Computed values

At the r2SCAN+rVV10 level, polar orthorhombic (Pca21) Hf0.5Zr0.5O2 with Tb on 18.8% of the cation sites and compensating vacancies on 4.69% of the O sites (stress-free, one quasi-random Hf13Zr13Tb6O61 cell, single domain, axis 1 the long one and 3 along the polarization as counted from fluorite) (remark: not checked against measurements; the polar phase is strongly distorted; a more distorted form of the stress-free polar phase is lower) shows an elastic stiffness coefficient c11 (Voigt notation) of 314 GPa, an elastic stiffness coefficient c22 (Voigt notation) of 379 GPa, an elastic stiffness coefficient c33 (Voigt notation) of 364 GPa, an elastic stiffness coefficient c23 (Voigt notation) of 134 GPa, an elastic stiffness coefficient c13 (Voigt notation) of 103 GPa and an elastic stiffness coefficient c12 (Voigt notation) of 135 GPa.